Simulation summary

[AM05] 15R-SiC (R3m), Mg substituting for Si (site 4 of 5), 1 in 35 (remark: doubtful: it includes the strain energy of another functional's geometry): energy of substitution = 4.75 eV